Calculated properties

PBEsol ΔSCF on r2SCAN+rVV10 geometries gives a surface Ru atom (bonded to 9 Ru, and to N of the adsorbate; 1.2 Å below the adsorbate-free surface's top heavy atom) beside intact adsorbed MeNH2 on Ru(0001)-(2×2) with 0.25 ML of O in hcp sites (coverage 0.99 per nm²) (remark: its lab check passed, but had no case like this) a Ru 3d5/2 core-level binding energy (CLBE, Fermi-level reference, aligned to one measured peak) of 279.76 eV and a Ru 3d5/2 BE shift from the substrate signal of -0.23 eV.